We ran ωB97M-V//r²SCAN+rVV10 on the reaction Mn(THF)* + THF(g) → Mn(THF)2* at a top Mn atom (originally bonded to 5 Cl) on MnCl2(10-14) (1.58 nm² cell) (remark: not checked against measurements; a state may be metastable) and found that its energy change on ligand uptake is -0.60 eV.
When the reactant complex of the gas-phase ligand exchange WBr5 + Al(C2H5)3 → W(C2H5)Br4 + Al(C2H5)2Br (doublet) is calculated with ωB97X-D3(BJ), the W-Br internuclear distance for the bond broken in going from reactants to products is 2.49 Å, the MBO of the W–Br bond that breaks in the reaction is 0.88, the Al-C internuclear distance for the bond broken in going from reactants to products is 1.97 Å, the MBO of the Al–C bond that breaks in the reaction is 1.02, the W–C separation for the bond created by the reaction is 4.16 Å and the W-C Mayer bond order (bond formed by the reaction) is 0.00.
When Si3N4 (P31c) (α-Si3N4-type structure, in tension along [10-10], other stresses relaxed) is calculated with r²SCAN, the elastic modulus E in the small-strain limit is 369 GPa.
When a single Ir adatom at a B step (with a triangular microfacet) of Ag(111) is calculated with transition-state theory on RPBE with r²SCAN+rVV10's prefactor (remark: the same calculation in r2SCAN+rVV10 missed its lab check on barriers; the adatom is metastable, as it's lower once it enters or rearranges the surface; functionals disagree on its spin; only a scale, as the barrier is under 3 kT), the rate constant k(100 °C) per path for terrace hops is 6.7e+10 s⁻¹, the rate constant k(250 °C) per path for terrace hops is 1.5e+11 s⁻¹ and the rate constant k(400 °C) per path for terrace hops is 2.4e+11 s⁻¹.
We ran RPBE//r²SCAN+rVV10 on the etch step H(g) → H (on the site's neighbour Si), with the surface's Ge-Si parted (the first reaction of H• near the Ge-Si back bond of (*Si)2(*SiCl)GeCl) on Si0.5Ge0.5(100)-(2×1), with one Cl on each dimer atom (near the site: one Si that starts bonded to Si at 2.34, Ge at 2.39, Ge at 2.40 and Ge at 2.40 Å, 1.22 nm² cell) (remark: r2SCAN+rVV10 missed its lab check on barriers; another bond may react more easily; one random arrangement of the alloy; semilocal DFT tends to lower or remove radicals' barriers; the saddle may be that of another motion) and found that its activation energy from the adsorbed state is 0.09 eV, its barrier height relative to the separated reactants is 0.16 eV, its backward barrier is 1.21 eV and its effective activation energy Ea,eff (greatest rise from any state to any later state) is 0.16 eV.
We ran transition-state theory on RPBE//r²SCAN+rVV10 on the reaction SiH2I2(g) → SiH2I* + I* (dissociative adsorption) at neighbouring atoms of two dimers in one row (bare Si and bare Si) on Si(001)-(2×1) with all other surface sites capped by H (2.36 nm² cell) (remark: r2SCAN+rVV10 missed its lab check on barriers; a barrierless path may exist) and found that its log10 of the number of barrier crossings per second per free site from the gas at 1 Torr, 400 °C is -1.7, its log10 of the number of barrier crossings per second per free site from the gas at 1 Torr, 600 °C is -1.1, its log10 of the number of barrier crossings per second per free site from the gas at 1 Torr, 800 °C is -0.7 and its log10 of the number of barrier crossings per second per free site from the gas at 1 Torr, 1000 °C is -0.4.
When CH3CH(CH3)NCCH2 adsorbed on Al/Cu-terminated η2-CuAl(001) (axes b < c < a) is calculated with optB88-vdW//rev-vdW-DF2 (remark: the same calculation in rev-vdW-DF2 missed its lab check), the adsorption energy (negative values indicate binding) is -2.86 eV and the formation energy taking CH4(g), NH3(g) and H2(g) as reference states is 3.22 eV.
We ran harmonic transition-state theory on RPBE//rev-vdW-DF2 on the dissociation of Ru(TMM)(CO)3* into Ru(CO)3* and TMM* on Ru(0001) (tmm: trimethylenemethane) (remark: a ligand is bound by another atom than usual; DFT didn't follow the whole path) and found that its log10 of the reverse rate coefficient in s⁻¹ per surface site at 300 °C, for unit coverages of the reacting species is -1.6.
We ran rev-vdW-DF2 on an ordered monolayer of the sulfonic acid C18H38O3S (R-SO3H → RSO3* + H*, R = octadecyl, H* on a surface anion) on bare α-Al2O3(1-102) (remark: not checked against measurements; a small difference, which magnifies errors) and found that its energy change per molecule added on taking the packing density from 2.74 to 4.11 per nm² (negative if energy is released) is -4.9 eV.
When La on Zr's site next to Si on Hf's site in HfZrO4 (Pc) (polar orthorhombic phase, Hf and Zr in alternate (001) planes, charge 0, spin 1/2, about C1 symmetry, nucleus: Hf with 7 O at 1.99 to 2.25 Å, 1.99 Å from the atom with the most spin) is calculated with HSE (remark: a lower, rearranged state exists; the isotropic part lacks core polarization), the ¹⁷⁷Hf isotropic hyperfine parameter a_iso is -23.4 MHz and the ¹⁷⁷Hf anisotropic hyperfine parameter b (A∥ = a + 2b) is -0.68 MHz.
When an O atom (bonded to 2 In and 1 Zn at 1.98 to 2.08 Å) in amorphous In-Zn-O with In:Zn = 1:2 (defect-free, quenched sample 6) is calculated with r²SCAN (remark: such values missed their lab check; a learned potential made the glass), the ¹⁷O quadrupole coupling C_Q (eQV_zz/h) is -4.06 MHz and the electric-field-gradient (EFG) asymmetry η is 0.47.
We ran harmonic transition-state theory on RPBE//rev-vdW-DF2 on the reaction SiHF2* → SiF2* + H* on Si-terminated ZrSi2(021) (axes c < a < b) and found that its log10 k_fwd (s⁻¹) at 200 °C is 5.9, its log10 k_fwd (s⁻¹) at 300 °C is 7.1, its log10 k_fwd (s⁻¹) at 400 °C is 8.0 and its log10 of the reverse rate coefficient in s⁻¹ per surface site at 300 °C, for unit coverages of the reacting species is 3.1.